Simulation summary

BIn3N4 (space group P-43m) was studied in LDA (remark: without LO-TO splitting), where its highest-frequency Γ mode without LO–TO splitting equals 697 1/cm. Within PBEsol, PdSe2F (space group C2221) is found to have a density of states within about 0.2 eV of the Fermi energy of 0.546 states/eV per atom. Within PET-OMAD-S+D3(BJ) (machine-learned potential), hexagonal lithium peroxide (space group P6_3/mmc) (-1% uniaxial deformation along [11-20]) is found to have an orientation-averaged phonon thermal conductivity at 300 K of 8.852 W/mK, a basal-plane (⊥ c) lattice thermal conductivity at T = 300 K of 9.486 W/mK, a lattice thermal conductivity κ_L along c at 300 K of 7.585 W/mK and an isotropic average of the lattice thermal conductivity tensor at 300 K in the absence of isotopic disorder of 8.955 W/mK. Within LDA, CuGaPd2 (space group P4/mmm) is found to have a density of states within about 0.2 eV of the Fermi energy of 0.175 states/eV per atom and a Fermi velocity averaged over the Fermi surface of 6.226 10⁵ m/s.